Computed values

PdRuSi4(11-20) slab (space group No. 166), 6.0-Å-thick slab by DFT (PBE) => mean distance to the nearest neighbour 2.418 Å, distance between the film's outermost nuclei 4.090 Å, shortest distance between two atoms 2.378 Å
alpha-GeSe (space group Pnma), sheet, 4 layers by rev-vdW-DF2 => mean distance to the nearest neighbour 2.570 Å, height between the outermost atoms 19.16 Å, mean spacing of the layers 5.519 Å